r2SCAN meta-GGA gives Ru (hcp) sigma-7 (21-30)[0001] symmetric tilt boundary containing O (lowest-energy interstitial site, one solute atom per 0.61 nm²) (remark: this method missed its lab check) an E_seg relative to an interstitial site in bulk Ru (negative if bound) of -2.05 eV.
r2SCAN meta-GGA predicts that N at the coincidence-site interface joining Ru(0001) to TiN(001) (one solute per 1.01 nm² of interface, lattice-matched at 16:11 surface cells with a 4.3° twist, mismatch strain of 3.1% and -0.2% taken up by TiN) (remark: not checked against measurements; an idealized interface, with no sites tried inside the TiN) has a ΔE_seg for the lowest-energy segregation site, bulk Ru interstitial reference (negative = attractive) of -1.27 eV.